[r²SCAN+rVV10] (0001) Bi3GaAl2Mo2Se13 surface (space group P312, #149): specific surface energy = 0.12 J/m^2
[r²SCAN+rVV10] cubic BaTiO3 (space group Pm-3m), (210) surface: specific surface energy = 1.37 J/m^2
[DFT-r2SCAN] (111) ScRhB2 surface (space group Pnma, #62): specific surface energy = 2.35 J/m^2
[DFT-PBEsol] HfCd (space group Cmcm), (041) surface: specific surface energy = 1.24 J/m^2